Computed values

When the (1 1 0) surface of tetragonal Ni4Si (No. 87) (11.5 Å film) is calculated with HSEsol, the computed E_g is 0.00 eV.
We ran HISS on cadmium incorporated on the gallium sublattice in hexagonal Ba5Ga2Al3Sn (No. 187) (1 in 6) and found that its DOS near E_F (about ±0.4 eV) is 0.279 states/eV per atom.
When a neutral tellurium antisite on the sulfur site (site 5 of 5) in trigonal Nb2W2S5Te3 (No. 156) (36-atom cell, from the pure elements) is calculated with r²SCAN+D3(BJ), the E_f is 1.06 eV.
We ran r²SCAN-L on HfIn7Bi8 (C2) (far pair) (remark: doubtful: it includes the strain energy of another functional's geometry) and found that its E_int of the pair (< 0 for attraction) is 0.511 eV.
We ran optB86b-vdW on monoclinic CaGa4O7 (No. 15) and found that its computed width of the largest electronic gap close to E_F is 2.718 eV and its computed HOMO-LUMO energy gap ΔE_HL is 2.718 eV.
We ran PBEsol+SOC on arsenic incorporated on the sulfur sublattice in cubic MgZn3S4 (No. 215) (1 in 16) and found that its total spin magnetic moment of the cell is 0.982 μB, its maximum local spin moment is 0.278 μB and its largest absolute orbital contribution to an atom's magnetic moment is 0.002 μB.
When the (1 0 0) surface of tetragonal SrRu2SiP (No. 107) (6.2 Å film) is calculated with BEEF-vdW, the computed E_g is 0.00 eV.
We ran r²SCAN+SOC on hexagonal Sc6PtSe2 (No. 189) and found that its DOS near E_F (about ±0.4 eV) is 0.977 states/eV per atom.
We ran DFT-r2SCAN on a neutral Ga vacancy in V2CoGa (P4/mmm) (32-atom cell) and found that its avg. 1NN radial relaxation around the defect (+ outward, − inward) is -0.067 Å and its maximum host-atom displacement Δr_max is 0.125 Å.
We ran DFT-r2SCAN on hafnium incorporated on the calcium sublattice in tetragonal CaMg2Au2 (No. 139) (1 in 5) and found that its lattice parameter a is 4.132 Å, its unit-cell edge length c is 12.61 Å, its doped-site bond distance d_avg, averaged over the 8 nearest neighbours is 3.017 Å and its volume change per atom is -3.132 %.
We ran PBEsol+D3(BJ) on a 2D sheet of In3GaTe2Se2 (remark: doubtful) and found that its electron affinity (EA) is 4.31 eV.
When monoclinic Sr2Bi2O2S3 (No. 12) is calculated with r²SCAN+D3(BJ), the computed width of the largest electronic gap close to E_F is 1.752 eV and the computed HOMO-LUMO energy gap ΔE_HL is 1.752 eV.
When cubic SrCa3Se4 (No. 221) is calculated with HSEsol, the computed E_g is 2.88 eV.
We ran r²SCAN+rVV10 on the (1 0 1) surface of tetragonal Ti4CoGe3 (No. 140) (8.8 Å film) and found that its WF is 4.15 eV.
We ran DFT-r2SCAN on vanadium incorporated on the titanium sublattice in delta′-Ti2N (12.5% V) and found that its DOS near E_F (about ±0.4 eV) is 0.511 states/eV per atom.
We ran DFT-HSE06 on a (110)-cut slab of TaNbSi (about 9 Å thick ({112} on the underlying tetragonal axes), with W for the outermost Ta) and found that its WF is 4.05 eV.
We ran PET-MAD-S 1.6 (machine-learned potential) on the (1 0 0) surface of tetragonal Y2Sb (No. 129) (4.4 Å film) and found that its surface formation energy is 1.00 J/m².
We ran DFT-HSE06 on the (11-20) surface of trigonal Ti3WAl2C2 (No. 156) (4.5 Å film) and found that its computed E_g is 0.00 eV.
We ran DFT-HSE06 on cadmium incorporated on the zinc sublattice (site 2 of 3) in orthorhombic Ba2Au3Zn4Sn (No. 21) (1 in 12) and found that its DOS near E_F (about ±0.4 eV) is 0.422 states/eV per atom.
When a neutral Rh-on-Au antisite in NbRhAu (I4mm) (27-atom cell) is calculated with HSE12s, the DOS near E_F (about ±0.4 eV) is 0.428 states/eV per atom.
When the (1 0 0) surface of monoclinic RhCuSe4 (No. 10) (14.4 Å film) is calculated with DFT-PBEsol, the WF is 5.66 eV.
When C substituting for O (6-fold site) in Ba3SrNb2O9 (P-3m1) (1 in 18) is calculated with DFT-r2SCAN, the lattice parameter a is 6.004 Å, the unit-cell edge length c is 7.601 Å, the doped-site bond distance d_avg, averaged over the 2 nearest neighbours is 2.311 Å and the volume change per atom is 1.376 %.
We ran MACE-MPA-0 (machine-learned potential) on tetragonal Rh2In2Sn (No. 127) and found that its volume per atom is 19.3 A^3/atom.
When the (1 0 0) surface of tetragonal RhAu8 (No. 139) (8.6 Å film) is calculated with DFT-r2SCAN (remark: doubtful), the DOS near E_F (about ±0.2 eV) is 0.425 states/eV per atom.